* Chevrel phase CaMo6Se8: r2SCAN+rVV10 maximum plasma frequency 1.12 eV, ratio of the largest to the intermediate principal plasma frequency 1.02
* Chevrel-phase NdMo6Se8: r2SCAN+rVV10 maximum plasma frequency 1.77 eV, ratio of the largest to the intermediate principal plasma frequency 1.95